Calculations on indium copper oxide (InCuO) [P2/c] (+3% strain applied along the [100] axis) with vdW-DF-cx yield a near-Fermi-level density of states (DOS, window half-width ≈ 0.4 eV) of 0.241 states/eV per atom.
Calculations on Ti2SiN4 [I-42d] with PET-OMAD-S+D3(BJ) (machine-learned potential) yield a bulk modulus of 168 GPa.
Calculations on a 2D sheet of TiSnSSe3 (uniaxial strain ε_xx = -2%, x ∥ shortest lattice vector) with DFT (PBE) (remark: doubtful) yield an E(ε) − E(0) of 2.182 meV per atom.
With DFT (PBE), we obtain for the Co-Cu compound Co3Cu2 [P3m1] (ε_biax = +2% in the (0001) plane) a magnetic moment of 0.96 μ_B/atom.
Calculations on the Ru-Ir-Cu-Al compound RuIrCu6Al8 [Cmmm] (uniaxial strain ∥ [100]: +1%, transverse dimensions constant) with DFT (PBE) yield a computed bandgap energy of 0.00 eV.
Calculations on a sheet of MgPbO2 (+1.5% biaxial strain in its plane) with PBE0@PBE (remark: doubtful) yield an E_vac − E_VBM of 5.75 eV.
Calculations on NbSiC2 [R3m] (Pm order with 50% unlike pairs) with DFT (PBE) yield a near-Fermi-level density of states (DOS, window half-width ≈ 0.4 eV) of 0.414 states/eV per atom and an energy per atom referenced to the R3m atomic arrangement of 0.000 meV per atom.
Calculations on cesium potassium vanadium fluoride (CsK3V2F12) [P-4m2] with PBE+U yield a heat of formation of -3.17 eV atom⁻¹.
Calculations on cubic SrHfO3 [Pm-3m] with DFT (PBEsol) yield a volume per atom of 13.7 Å³ per atom.
With WC, we obtain for potassium scandium tin oxide (KScSn2O6) [Amm2] a computed bandgap energy of 1.25 eV.
With hybrid DFT (HSE06), we obtain for In2GaN3 [I-4m2] a computed lowest direct band-gap energy E_dir of 1.068 eV.
With DFT (PBE), we obtain for tungsten molybdenum oxide (WMoO4) [Cmmm] (-0.75% strain applied along the [010] axis) a computed bandgap energy of 0.00 eV.
With revPBE, we obtain for titanium monocarbide [P3m1] (remark: doubtful: the gap is so narrow that the bands may be crossed or inverted) a computed lowest direct band-gap energy E_dir of 0.434 eV.
Calculations on hafnium titanium niobium nitride (HfTiNb2N4) [P2/m] (-0.5% strain applied along the [001] axis) with DFT (PBEsol) yield a maximum first-shell Ti–neighbour separation r_max of 2.141 Å and an avg. transverse strain ε_T of 0.153 %.
Calculations on hcp cobalt [P6_3/mmc] (ε_biax = +3.6% in the (0001) plane) with DFT (LDA) (remark: doubtful) yield an average v_F of 3.225 10⁵ m/s.
Calculations on Nb2AsP [Imm2] (ε_biax = -0.75% in the (001) plane) with PET-OMAD-S (machine-learned potential) yield an E(ε) − E(0) of 1.673 meV per atom and a mean in-plane normal stress in the tension-positive convention of -2.188 GPa.